DFT results

Cs2RbLuH6 (Fm-3m), gap: HSE06, wavelength: 589, thickness: 500
functional: an independent-particle absorption spectrum (r2SCAN, shifted to HSE06's gap)
theoretical absorption onset offset E_onset − Eg: 0.00 eV
refractive index at 589 nm: 1.76
birefringence value (Δn) at λ = 589 nm: 0.000

Cu4Ca3SrN4 (No. 115), gap: HSE06, wavelength: 589, thickness: 500
functional: an independent-particle absorption spectrum (r2SCAN, shifted to HSE06's gap)
theoretical absorption onset offset E_onset − Eg: 0.09 eV
refractive index at 589 nm: 3.12
birefringence value (Δn) at λ = 589 nm: 0.420

Al5Si4C4N5 (No. 156), gap: HSE06, wavelength: 589, thickness: 500
functional: an independent-particle absorption spectrum (r2SCAN+rVV10, shifted to HSE06's gap)
theoretical absorption onset offset E_onset − Eg: 2.95 eV
refractive index at 589 nm: 2.32
birefringence value (Δn) at λ = 589 nm: 0.002

Hf4Cd3Mg5O16 (No. 5), gap: HSE06, wavelength: 589, thickness: 500
functional: an independent-particle absorption spectrum (r2SCAN+rVV10, shifted to HSE06's gap)
theoretical absorption onset offset E_onset − Eg: 0.03 eV
refractive index at 589 nm: 1.92
birefringence value (Δn) at λ = 589 nm: 0.009

Na4Ag2MnCl8 (I4/mmm), gap: HSE06, wavelength: 589, thickness: 500
functional: an independent-particle absorption spectrum (r2SCAN+rVV10, shifted to HSE06's gap)
theoretical absorption onset offset E_onset − Eg: 1.35 eV
refractive index at 589 nm: 1.79
birefringence value (Δn) at λ = 589 nm: 0.005

BiMgCaI (No. 164), gap: HSE06, wavelength: 589, thickness: 500
functional: an independent-particle absorption spectrum (r2SCAN+rVV10, shifted to HSE06's gap)
theoretical absorption onset offset E_onset − Eg: 0.36 eV
refractive index at 589 nm: 3.11
birefringence value (Δn) at λ = 589 nm: 0.211

NbZrSrBaO6 (No. 148), gap: HSE06, wavelength: 589, thickness: 500
functional: an independent-particle absorption spectrum (r2SCAN, shifted to HSE06's gap)
theoretical absorption onset offset E_onset − Eg: 0.29 eV
refractive index at 589 nm: 2.58
birefringence value (Δn) at λ = 589 nm: 1.029

Zn4TiGe2SiN8 (P2), gap: HSE06, wavelength: 589, thickness: 500
functional: an independent-particle absorption spectrum (r2SCAN, shifted to HSE06's gap)
theoretical absorption onset offset E_onset − Eg: 0.30 eV
refractive index at 589 nm: 2.40
birefringence value (Δn) at λ = 589 nm: 0.034